Calculated properties

crystal & space group & method & remark & bulk-to-shear modulus ratio & speed of sound (longitudinal) [km s⁻¹] & transverse sound velocity [km s⁻¹] & mean sound speed [km s⁻¹] & Θ$_{D}$ [K] & minimum phonon thermal conductivity [W/mK] & experimental value \\
\hline
zinc telluride (ZnTe) & P6$_{3}$mc & r2SCAN+rVV10 & - & 2.09 & 3.88 & 2.10 & 2.34 & 229 & 0.49 & ZnTe (F-43m): longitudinal speed of sound = 3.8 km/s (298 K), Debye temperature = 223 K \\
Ca$_{2}$RhCuGa & Imm2 & r²SCAN & metallic, and in good metals electrons carry most of the heat & 2.17 & 4.56 & 2.44 & 2.72 & 296 & 0.70 & - \\
Sr$_{7}$Sn$_{3}$N$_{2}$ & Cmmm & r²SCAN & metallic, and in good metals electrons carry most of the heat & 1.32 & 4.15 & 2.55 & 2.81 & 272 & 0.54 & - \\
LaAu$_{3}$In & Cmcm & r²SCAN & metallic, and in good metals electrons carry most of the heat & 6.90 & 2.86 & 1.00 & 1.13 & 118 & 0.33 & - \\